Calculated properties

Calculations on an InPS$_4$(112) slab (I$\bar{4}$, #82) (S-terminated, with InP beneath, from the bulk band edges) with r2SCAN yield an ionization energy of 6.46 eV.
Calculations on the (10-10) surface of BaSiF6 (R-3m) (ending in F (out of 3 F) over 2 F (out of 3 F) and BaSi) with r2SCAN yield a height of occupied surface states above the valence-band maximum (VBM) of 0.43 eV, an empty surface state depth below E$_C$ of 0.42 eV and a directionally averaged tensile surface stress of 0.7 N/m.
Calculations on a K$_2$MoO$_3$S(100) slab (C2/m, #12) (K-terminated, with O beneath, from the bulk band edges) with r2SCAN yield an electron affinity (EA) of 0.99 eV.
With r2SCAN, we obtain for a DyMo$_6$S$_8$ Chevrel phase(10$\bar{1}$1) slab (terminated by half a plane of Dy, with S beneath) a directionally averaged tensile surface stress of -2.3 N/m.
Calculations on a BaSr$_2$ZnO$_4$(100) slab (Cmcm, #63) (BaSr$_2$ZnO$_4$-terminated, with BaSr$_2$ZnO$_4$ beneath, from the bulk band edges) with HSE06 yield an electron affinity (EA) of 0.26 eV.
With r2SCAN+U+rVV10, we obtain for TiBr2 (P-3m1) a calculated direct gap E$_g$^dir of 2.27 eV.
With DD-RSH-CAM, we obtain for chlorine on the sulfur site in AgCu$_2$PS$_4$ (I$\bar{4}$2m, #121) (remark: further charges may be stable) a (+/-) level relative to the valence band maximum of 1.41 eV and a (+/-) level's depth below the conduction band minimum of 1.53 eV.
Calculations on B on Si's site next to Ga on Si's site in α-quartz SiO2 (P3221) with HSE06 (remark: the host may rearrange around B_Si–Ga_Si(0); shallow levels aren't counted) yield a highest stable q of 0 e.
With r2SCAN, we obtain for dilute boron on the silicon site in CsCl-type ruthenium monosilicide (remark: with a chemical potential of -1.3 eV for the replaced atom) a dissolution energy from the elemental solute of 0.28 eV.
With r2SCAN with HSE06 band edges, we obtain for a germanium-site vacancy in beta-germanium nitride (in equilibrium with the host's decomposition products) a formation energy ΔE$_f$ with the Fermi level at the center of the bandgap of 6.42 eV.
Calculations on the random-alloy phase of ZnGe$_{0.25}$Sn$_{0.75}$P$_2$ (I$\bar{4}$2d, #122) with r2SCAN yield a mean separation between nearest-neighbor tin and phosphorus atoms of 2.51 angstrom and a mean separation between nearest-neighbor germanium and phosphorus atoms of 2.36 angstrom.
With HSE06, we obtain for an oxygen-site vacancy in BaZrO$_3$ (barium zirconate) (I4/mcm, #140) (4a (0, 0, 0.25)) (remark: further charges may be stable) a (2+/+) level relative to the valence band maximum of 3.39 eV, a (2+/+) level's depth below the conduction band minimum of 1.31 eV, a (+/0) level relative to the valence band maximum of 4.19 eV and a (+/0) level's depth below the conduction band minimum of 0.51 eV.